First-principles data

the reactant complex of the gas-phase protolysis MoO2Br2 + CH3OH → MoO2(CH3O)Br + HBr (singlet) was studied in PW6B95-D3(BJ)//ωB97X-D3(BJ) (remark: not checked against measurements), where its 298 K enthalpy referenced to the isolated reactants equals -40.6 kJ mol⁻¹.
a rearranged form of bare C54-TiSi2(001), after adsorbing 23.0 H per nm² (1.57 nm² cell) was studied in r2SCAN+rVV10 (remark: a rebuilt layer, which a real surface needn't reach), where its E_vac − EF equals 4.12 eV and its Φ(modified) − Φ(unmodified) equals -0.38 eV.
Within ωB97X-D3(BJ), the gas-phase reaction Si(CH3)3(NHSi(CH3)3) + Si(O)(OSiH3)2 → Si(CH3)3(NHSi(OSiH3)2(OSi(CH3)3)) (second reactant: a molecular model of a silanone, which is an Si=O; surface modeled: silica) is found to have a Hirshfeld charge on the less positive Si at the reaction site in the product of 0.46 e and a Hirshfeld charge on the more positive Si at the reaction site in the product of 0.57 e.
The reaction OH* + Hacac → acac* + H2O (Hacac = acetylacetone (enol)) on OH-covered Cu2O(100) (5.6 bridging OH per nm²), a model for native Cu oxide (1.43 nm² cell, gas at 10 Pa) was studied in transition-state theory on rev-vdW-DF2//r2SCAN+rVV10 (remark: this method missed its lab check on sticking probabilities), where its log10 of the net rate per site in s⁻¹ at 150 °C, ignoring competing reactions equals -2.4, its log10 of the net rate per site in s⁻¹ at 250 °C, ignoring competing reactions equals -2.1, its log10 of the net rate per site in s⁻¹ at 350 °C, ignoring competing reactions equals -1.8 and its log10 of the net rate per site in s⁻¹ at 450 °C, ignoring competing reactions equals -1.6.
Within HSE06 on r2SCAN geometries, Ti_Si at the Si core of the basal-plane 90° Shockley partial dislocation in SiC (#186) (4H polytype, Burgers vector 1/3⟨1-100⟩, line along ⟨11-20⟩, glide plane (0001), core structure: glide set, with the double-period reconstruction, one defect per 12.3 Å of line) (remark: not checked against measurements) is found to have an equilibrium charge state q at the dislocation core for EF = E_VBM + Eg/2 of 0.00 e, a lowest-formation-energy charge state in the bulk crystal, EF at midgap of 0.00 e, a +2/0 charge-state transition energy at the dislocation core, referenced to the bulk valence band edge of 0.82 eV, a 0/-1 charge-state transition energy at the dislocation core, referenced to the bulk valence band edge of 2.39 eV and a Fermi level above the bulk VBM at which the defect in the bulk changes between charge states 0 and -1 of 3.00 eV.
The reaction HfCl4 → HfCl3* + Cl* at a full inhibitor layer of benzotriazole (bound by benzotriazole → C6H5N3*; 2.0 per nm²) on bare (110) face of tungsten (1.48 nm² cell) was studied in r2SCAN+rVV10, where its transition-state Hf–Cl distance (reacting atoms) equals 2.65 Å and its transition-state Cl–W distance (reacting atoms) equals 2.97 Å.
the initially bare bixbyite Y2O3(111) surface at an adsorbed HCl coverage of 9.3 nm⁻² (1.94 nm² cell) was studied in RPBE//r2SCAN+rVV10 (remark: a rebuilt layer, which a real surface needn't reach), where its shift of the vacuum level from the unmodified surface, relative to the potential deep in the slab equals 1.94 eV.
Within LDA, wurtzite Al0.67Sc0.33N co-doped with Ca (4.17% of cation sites) and Si (4.17% of cation sites) (stress-free, one quasi-random Al28Sc16Si2Ca2N48 cell, single domain) (remark: the same calculation in r2SCAN+rVV10 missed its lab check) is found to have a d33 of 30.2 pm/V, a d31 of -11.2 pm/V, a d15 of -3.3 pm/V and an effective thin-film piezoelectric constant d33,f, clamped in plane, along c of 13.88 pm/V.
Within r2SCAN+rVV10, the reaction Si-N + HF → Si-F + H-N of one molecule with one Si-N bond in silicon-rich hydrogenated amorphous silicon nitride (SiN:H) with 13% H (modelled as Si52N56H16) (at one 1.85 Å bond picked for a low transition state, with the attacked Si bonded to 4 N, and the leaving N to 3 Si at angles of 110° and 131° to the bond, in the product) (remark: the glass is a bond-switching model; the molecule splits at another bond first) is found to have a separation between the Si under attack and the departing N of 2.89 Å, a Si–F_mol distance at the attacked Si of 1.63 Å, a distance between the F of the molecule and the transferred H of 1.71 Å and a d(N_leaving–H_transferred) of 1.01 Å.
Within r2SCAN on HSE06 geometries, a vacancy of O in HfO2 (Pca21) (charge +1, spin 1/2, on the O site with 3 Hf at a mean 2.10 Å, about C1 symmetry) (remark: the electron may be partly the host's own) is found to have a net unpaired spin on all hafnium atoms combined of 0.62 electrons and a net unpaired spin on all oxygen atoms combined of 0.38 electrons.
Within PBE0-D3(BJ)/SMD//B3LYP-D4, Si-Si scission by HF2⁻(aq) (Si model cluster: SiH(SiH3)(OH)-SiH3) (3 further explicit waters, etchant at 1 mol/L, associative path) (remark: this method missed its lab check) is found to have an overall free-energy barrier ΔG‡ (25 °C, largest climb from the reactants or any earlier minimum) of 65.1 kJ mol⁻¹ and a log10 of the reaction rate per bond in 1/s from the Eyring equation at 25 °C with 1 M etchant of 1.4.
the loss of Si2H5 from Si2H5(NiPr2) to give NiPr2 in the gas phase (parent molecule: (diisopropylamino)disilane) was studied in r2SCAN-D4//ωB97X-D3(BJ) (remark: not checked against measurements), where its BDE at 0 K equals 3.25 eV.
Within transition-state theory on optB88-vdW//r2SCAN+rVV10, tetrakis(dimethylamido)hafnium adsorbed on a full inhibitor layer of acetylacetone (enol) (bound by Hacac → C5H7O2* + ½ H2; 3.3 per nm²), less one molecule per cell, on bare (110) face of molybdenum (1.54 nm² cell, gas at 10 Pa) (remark: not checked against measurements; with estimated vibrations) is found to have a log10 of the equilibrium site occupancy (fraction of sites) by the intact molecule at 250 °C, neglecting reactions of -6.6.
the reaction Ru(PhEt)(chd)* → Ru(cyclo[C(CHCH3)CHCHCHCHCH])(chd)* + H* on Ru(0001) precovered with 3.8 NH per nm² (1.59 nm² cell, PhEt: ethylbenzene, chd: 1,3-cyclohexadiene) was studied in harmonic transition-state theory on rev-vdW-DF2 (remark: this method missed its lab check on clean surfaces' barriers; any barrier to entering the layer is left out; may be too fast, as any rise to the separated fragments isn't counted), where its log10 of the unblocked reaction probability per gas-surface encounter at 300 °C (no blocking by the layer) equals 0.0.
CaF2-type AuAl2(110) with a single adsorbed Cl atom per supercell (153 Å² surface cell) was studied in r²SCAN (remark: the bare face reconstructs in this cell), where its average Al–Cl bond length between deposited atoms and the substrate equals 2.34 Å.
YPd (#63) (r2SCAN structure, axes a < c < b) was studied in r2SCAN + spin-orbit coupling + Boltzmann transport with a constant mean free path (remark: not checked against measurements), where its transverse orbital magnetoresistance Δρ/ρ at Bλ = 100 T nm (averaged over three axes) equals 0.96 %, its transverse orbital magnetoresistance Δρ/ρ at Bλ = 1000 T nm (averaged over three axes) equals 27 %, its longitudinal orbital MR ratio [ρ(B) − ρ(0)]/ρ(0) at Bℓ = 100 T nm, three-axis mean equals 0.31 % and its longitudinal orbital MR ratio [ρ(B) − ρ(0)]/ρ(0) at Bℓ = 1000 T nm, three-axis mean equals 12 %.
gaseous Ta(tBu)F4⁺ (doublet, cation of: (tert-butyl)tetrafluorotantalum) was studied in ωB97X-D3(BJ), where its minimum stockholder (Hirshfeld) spin population at an individual F atom equals 0.00 and its maximum Hirshfeld net spin (α − β) at any one fluorine centre equals 0.04.
Cl_{i} in diamond cubic Si (net spin 0 μB at charge +1 and 1 μB at charge 0) was studied in r²SCAN (remark: depends on the cell's size), where its generalized coordinate change ΔQ, charge states +1/0 equals 0.50 amu^½ Å and its max. atomic displacement, +1/0 equals 0.04 Å.
Within LAK on r2SCAN geometries, an In atom (neighbours O at 2.05, 2.07, 2.23 and 2.52 Å; nearest metal Ga at 2.96 Å; 2.4 Å from the defect) with the most spin in its sphere at an O vacancy holding one H (charge 0; as H on metal; the missing O was bonded to 2 In, 1 Ga and 1 Zn; nearest metals Ga at 1.9 Å, In at 2.4 Å, Zn at 2.5 Å, In at 2.6 Å and In at 3.6 Å) in amorphous InGaZnO_x (In/Ga/Zn molar ratio 3/2/1) (remark: a learned potential made the glass; it may ionize in a larger cell; this form is never the stable one in HSE06) is found to have a s contribution to the local spin moment in the PAW sphere of 0.173 electrons, an atomic p spin population (PAW sphere) of 0.108 electrons and a local d spin magnetization in the PAW sphere of -0.003 electrons.
Within ωB97M-V/SMD//B3LYP-D4, the aqueous cleavage of the Zn-O bond of Zn(OH)(H2O)2-OGa(OH)2(H2O) (a cluster model of an oxide of In, Ga, Zn or Sn, such as IGZO or ITO) by H3PO4 (3 further explicit waters, etchant at 1 mol/L, a path on which the metal first binds the new group) (remark: this method missed its lab check; includes the metal's uptake of water; the metal may hold too few waters; forms with a further bridge, which can be much lower, were left out) is found to have a ΔGRC relative to isolated reactants (T = 25 °C) of -45.7 kJ mol⁻¹, a relative Gibbs energy of TS1 (Zn-O formation, 25 °C, separated reactants taken as zero) of -31.4 kJ mol⁻¹, a ΔG of the intermediate vs. separated reactants (bond intact, new ligand other than H2O on the metal, 25 °C) of -64.1 kJ mol⁻¹, a Gibbs free energy of TS2 (Zn–O bond cleavage) relative to the separated reactants at 25 °C of -44.3 kJ mol⁻¹ and a free energy of the product complex with respect to the isolated reactants at 25 °C of -45.1 kJ mol⁻¹.
Within RPBE//r2SCAN+rVV10, the initially bare (10-10) surface of wurtzite ZnO, with 1.5 nm⁻² O each replaced by 2 Cl (1.34 nm² cell) is found to have a shift of the vacuum level from the unmodified surface, relative to the potential deep in the slab of 0.55 eV.
P21/c Hf0.5Zr0.5O2 with 6.25% of the cations replaced by Ga, charge-balanced by O vacancies at 1.56% site concentration (stress-free, one quasi-random Hf15Zr15Ga2O63 cell) was studied in r2SCAN+rVV10 (remark: not checked against measurements), where its minimum pseudocubic lattice parameter equals 5.114 Å, its second-longest pseudocubic lattice parameter equals 5.169 Å and its longest pseudocubic axis equals 5.290 Å.
Within optB88-vdW//rev-vdW-DF2, the reaction CH3CH* → CH2CH* + H* on Si-terminated TiSi(210) (axes b < c < a) (remark: the same calculation in rev-vdW-DF2 missed its lab check) is found to have an Ea from the adsorbed reactant of 0.66 eV.
Within rev-vdW-DF2, TaCl5(a) + Al(a) → TaCl4(a) + AlCl(a) on Al3Ta(110) (Al-terminated) (remark: this method missed its lab check; a lower path, on which other bonds change too, may exist) is found to have an activation energy relative to the separately adsorbed reactants of 0.83 eV.
In_{Si} in β-Si3N4 (charge -1, no free-carrier scattering, 1e20 defects/cm³) was studied in r2SCAN + T-matrix and Boltzmann transport (remark: this method missed its lab check on dopants that give free carriers; the defect's scattering is probably a little low; this method makes the pure crystal's conductivity far too high), where its average defect scattering rate of 2 THz phonons from the force-constant difference alone equals 0.90 ns⁻¹, its average defect scattering rate of 3 THz phonons from the force-constant difference alone equals 13 ns⁻¹, its average defect scattering rate of 4 THz phonons from the force-constant difference alone equals 23 ns⁻¹, its average defect scattering rate of 6 THz phonons from the force-constant difference alone equals 190 ns⁻¹, its average defect scattering rate of 8 THz phonons from the force-constant difference alone equals 170 ns⁻¹ and its average defect scattering rate of 12 THz phonons from the force-constant difference alone equals 120 ns⁻¹.
Within LAK, interstitial N in a stack of monoclinic HfO2(010) between W(110) electrodes with 5.6 more O per nm² (1.7 Å from the electrode's outer plane at interface 1, 9.4×10¹³ per cm²) (remark: one site in one model; the defect moves or rebonds away from this site; not checked against measurements) is found to have an E_f at the electrode's EF (N2 molecule reference) of -1.12 eV.
Within PBE0-D3(BJ)/SMD//B3LYP-D4, the aqueous cleavage of the Si-N bond of Si(NH2)3-NHSiH3 (a cluster model of silicon nitride) by H2O2 (keeping its O-O bond) (3 further explicit waters, etchant at 1 mol/L, an alternative to the lowest path found, associative path) (remark: this method missed its lab check; ωB97M-V's Si-N barriers are far below those from measured etch rates) is found to have an overall free-energy barrier ΔG‡ (25 °C, largest climb from the reactants or any earlier minimum) of 51.7 kJ mol⁻¹.
Within ωB97X-D3(BJ), gaseous Rh(NH2)⁺ (quartet, cation of: amidorhodium) is found to have a rhodium–nitrogen distance of 1.928 Å.
Within HSE, F on O's site next to interstitial H in HfZrO4 (Pc) (polar orthorhombic phase, Hf and Zr in alternate (001) planes, charge -1, spin 1/2, on the O site with 1 Hf and 2 Zr at a mean 2.11 Å, about C1 symmetry, nucleus: O with 2 Zr at 2.06 to 2.17 Å and 1 Hf at 2.11 Å, 3.71 Å from the atom with the most spin) (remark: this charge is never the stable one) is found to have a ¹⁷O isotropic hyperfine coupling constant of -2.98 MHz, a ¹⁷O anisotropic hfi parameter (A∥ − a)/2 of -3.16 MHz, a ¹⁷O quadrupolar coupling constant CQ of 1.57 MHz, a η of 0.85, a spin density integrated over the atom's Voronoi cell of 0.039 electrons and a PAW-sphere p spin population of the atom of 0.011 electrons.
An In atom (bonded to 5 O; 3.04 Å from the defect) at interstitial H (charge -1; as a hydroxyl; nearest metals Ga at 2.3 Å, Zn at 2.4 Å, In at 2.6 Å, Zn at 2.9 Å and In at 3.0 Å) in InGaZnO4 (amorphous, low density, 4.75 g/cm³) was studied in LAK on r2SCAN geometries (remark: such values missed their lab check, which had only other elements; a learned potential made the glass; metals trap two of the electrons, and in HSE06 such forms are almost never as stable as charge +1), where its ¹¹⁵In C_Q equals -142 MHz.
Within harmonic transition-state theory on rev-vdW-DF2, the TiI4* + AlCl3* ⟶ AlCl3I* + TiI3* step at the Al-terminated γ-TiAl (110) slab (remark: this method missed its lab check on barriers; an adsorbed state has a lower form, perhaps behind a barrier; DFT didn't follow the whole path) is found to have a log10 k_fwd (s⁻¹ per site, unit coverages) at 200 °C of 10.9, a log10 k_fwd (s⁻¹ per site, unit coverages) at 300 °C of 11.1 and a log10 k_fwd (s⁻¹ per site, unit coverages) at 400 °C of 11.2.
Ga adatom on free-standing DV-graphene with 4 rim C atoms exchanged for O was studied in RPBE on r2SCAN+rVV10 geometries (remark: the same calculation in r2SCAN+rVV10 missed its lab check), where its maximum binding energy over all sites, relative to the free atom (positive = bound) equals 0.45 eV, its transition-state energy relative to the isolated atom, for passage through the sheet equals 1.31 eV, its lowest-energy-site energy with respect to an adatom on the pristine monolayer equals 0.03 eV and its ETS for penetration vs. adatom on the pristine sheet equals 1.79 eV.